1. NaLiTaNbO₆ [R3], point defect Pb_Na, on 1 of 4 sublattice sites: PBE (remark: doubtful: it includes the strain energy of another functional's geometry) ΔE_sub 3.2 eV
2. 2H-NbSe₂ [P6₃/mmc], point defect Seᵢ[0], simulation box of 24 atoms: GFN1-xTB (tight binding) (remark: doubtful: it relaxed to a cell whose proportions differ from the given one's by over 8%) near-Fermi-level density of states (DOS, window half-width ≈ 0.4 eV) 0.725 states/eV per atom
3. Mg₃ZnO₄ [Cmmm], point defect V_Mg[0] (site 1 of 2), relative to the pure elements, supercell of 32 atoms: PET-OMat-S (machine-learned potential) energy of formation 7.0 eV
4. BiSbSTe₂ [R3m], 2D sheet, 2 monolayers: HSE06 (remark: doubtful) E_vac − E_VBM 4.4 eV